DFT results

- Hg2P3Cl (No. 15), (001) face, 3.7-Å-thick slab: GGA-PBEsol theoretical direct band gap 2.211 eV
- 1T-PtTe2, bismuth incorporated on the tellurium sublattice (BiTe), sublattice concentration 1/18: MACE-MPA-0 (machine-learned potential) (remark: doubtful: it includes the strain energy of another functional's geometry) ΔE_sub 0.2 eV